First-principles data

Compound  Space group  Method  Cell volume per atom [Å³ per atom]
Sr6SnO8  Fm-3m  HSE06  17.3